First-principles data

[PBEsol] Co5Pt2SiGe3 (space group P-6m2, No. 187), P = 6 GPa: volume = 12.9 Å³/atom